Within HSE06, a neutral O vacancy (site 1 of 2) in KCr4O8 (I4/m) (26-atom cell, from the pure elements) (remark: doubtful: it includes the strain energy of another functional's geometry) is found to have a defect formation enthalpy ΔHf of 2.38 eV.

Within HSE06, a neutral Ni vacancy (site 1 of 4) in La3ScNi8 (Cm) (36-atom cell, from the pure elements) (remark: doubtful: it includes the strain energy of another functional's geometry) is found to have a defect formation enthalpy ΔHf of 0.84 eV.

Within HSE06, a neutral strontium vacancy (V_{Sr}) in Sr2Pd4GeBi3 (P-4m2, #115) (pure-element reservoirs, 30-atom supercell) (remark: doubtful: it includes the strain energy of another functional's geometry) is found to have a defect formation enthalpy ΔHf of 3.47 eV.

Within PBEsol, a neutral gold vacancy (V_{Au}) (7-fold site) in SrAu3In3 (Pmmn, #59) (pure-element reservoirs, 28-atom supercell) (remark: doubtful) is found to have a defect formation enthalpy ΔHf of 1.31 eV.

Within LDA, neutral antisite copper on the cobalt sublattice (Cu_{Co}) (site 2 of 2) in Co2NiCu5 (Pmm2, #25) (pure-element reservoirs, 32-atom supercell) (remark: doubtful: it includes the strain energy of another functional's geometry) is found to have a defect formation enthalpy ΔHf of -0.06 eV.

A neutral Y vacancy (6-fold site) in YO (R-3m) (28-atom cell, Y-rich) was studied in LDA (remark: doubtful: it includes the strain energy of another functional's geometry), where its defect formation enthalpy ΔHf equals 5.50 eV.

Within HSE06, a neutral iridium vacancy (V_{Ir}) (next to 7 Hf and 4 Ir) in Hf6Ir5Rh (P-1, #2) (pure-element reservoirs, 24-atom supercell) (remark: doubtful: it includes the strain energy of another functional's geometry) is found to have a defect formation enthalpy ΔHf of 2.67 eV.

A neutral Te vacancy (next to 2 Cd and 2 Mg) in Mg2Cd2HgTe5 (C2) (30-atom cell, from the pure elements) was studied in optB88-vdW (remark: doubtful: it includes the strain energy of another functional's geometry), where its defect formation enthalpy ΔHf equals 2.35 eV.

Within PET-OMAD-S (machine-learned potential), a neutral Cu interstitial in CdHg4ZnS6 (Cm) (36-atom cell, from the pure elements) is found to have a defect formation enthalpy ΔHf of 0.75 eV.

Within r2SCAN+D3(BJ), neutral antisite gallium on the indium sublattice (Ga_{In}) (site 7 of 7) in In7GaSe6S2 (P3m1, #156) (pure-element reservoirs, 48-atom supercell) is found to have a defect formation enthalpy ΔHf of 0.00 eV.

Neutral antisite niobium on the selenium sublattice (Nb_{Se}) in Nb4InTe4Se4 (F-43m, #216) (pure-element reservoirs, 52-atom supercell) was studied in r2SCAN (remark: doubtful: the cells may differ in a second way, such as a distortion that only some of them made, so their differences needn't come from the stated change), where its defect formation enthalpy ΔHf equals 3.61 eV.

A neutral silver vacancy (V_{Ag}) in Mg6RhAg (I4/mmm, #139) (pure-element reservoirs, 72-atom supercell) was studied in LDA (remark: doubtful: it includes the strain energy of another functional's geometry), where its defect formation enthalpy ΔHf equals 0.56 eV.

Within PBEsol, a neutral H interstitial in AgCu6In (P-6m2) (24-atom cell, from the pure elements) is found to have a defect formation enthalpy ΔHf of 0.18 eV.

A neutral O interstitial in Pt5Cu7 (C2/m) (36-atom cell, Pt-rich) was studied in r2SCAN, where its defect formation enthalpy ΔHf equals 0.69 eV.

Neutral antisite ruthenium on the lanthanum sublattice (Ru_{La}) in SrLaRu2Si2 (P4mm, #99) (pure-element reservoirs, 24-atom supercell) was studied in HSE06 (remark: doubtful: it includes the strain energy of another functional's geometry), where its defect formation enthalpy ΔHf equals 4.25 eV.

Neutral antisite hafnium on the aluminum sublattice (Hf_{Al}) in HfFePtAl (F-43m, #216) (pure-element reservoirs, 32-atom supercell) was studied in SevenNet-0 (machine-learned potential), where its defect formation enthalpy ΔHf equals 1.15 eV.